GGA-PBE gives FeLaO2S (space group P4/mmm) an enthalpy of formation of -1.71 eV/atom.
GGA-PBEsol predicts that RuNiAl2 (space group Fm-3m) has an enthalpy of formation of -0.68 eV/atom.
r2SCAN meta-GGA gives a freestanding sheet of ordered CrICl0.5Br1.5 (biaxial strain ε_∥ = +0.5%) a net magnetization of 0.75 μ_B/atom.
PBE+D3(BJ) predicts that CuAu-ordered In0.5Ga0.5Sb (space group P-4m2) (+0.5% biaxial strain parallel to (001)) has an E(ε) − E(0) of 0.290 meV/atom and an average in-plane stress (tensile positive) of 0.314 GPa.
GGA-PBEsol predicts that CGeSi2 (space group R3m) (+4.5% biaxial strain in (0001), no Poisson relaxation) has a mean density of states in a window of roughly ±0.2 eV centred on E_F of 0.071 states/eV per atom, an E(ε) − E(0) of 42.42 meV/atom and an average in-plane stress (tensile positive) of 8.787 GPa.
r2SCAN meta-GGA gives Ga2In3N6Y (space group P3m1) an enthalpy of formation of -0.26 eV/atom.
MACE-MPA-0 (machine-learned potential) predicts that CuInIr4O8 (space group F-43m) (remark: without LO-TO splitting) has a highest optical phonon frequency at Γ of 404 1/cm.
GGA-PBEsol predicts that CdPbS2 (space group P4/mmm) has a mean density of states in a window of roughly ±0.4 eV centred on E_F of 0.303 states/eV per atom.
DFT-LDA gives Al4Ir2NiRu (space group Cmmm) an average volume per atom of 12.6 Å^3/atom.
GGA-PBEsol gives C2VW (space group Pmm2) a mean density of states in a window of roughly ±0.2 eV centred on E_F of 0.734 states/eV per atom, a Fermi velocity averaged over the Fermi surface of 3.036 10⁵ m/s, a Voigt–Reuss–Hill shear modulus of 203.8 GPa, an E_Hill of 510.9 GPa, a Poisson's ratio (Hill) of 0.254 and a polycrystalline longitudinal sound velocity of 7.468 km s⁻¹.
GGA-PBEsol predicts that Al2O6SrZr (space group I-42m) (P = 5 GPa) has an average volume per atom of 9.9 Å^3/atom.
GGA-PBE gives Nb2Si3C5 (space group R3m) (+1% uniaxial strain along [0001]) a mean density of states in a window of roughly ±0.2 eV centred on E_F of 0.397 states/eV per atom.